Calculated properties

Zr(NEtMe)4 adsorbed on Ru(0001), with a quarter layer of O in hcp hollows (2×2), undissociated, 0.57 molecules/nm² by r2SCAN+rVV10 -> shortest bond from adsorbate C to surface Ru 2.61 angstrom, shortest bond from adsorbate N to surface Ru 2.23 angstrom, shortest bond from adsorbate Zr to surface O 2.12 angstrom, shortest bond from adsorbate H to surface Ru 2.04 angstrom, largest change in zirconium-nitrogen bond length on adsorption 0.208 angstrom, largest change in carbon-nitrogen bond length on adsorption 0.041 angstrom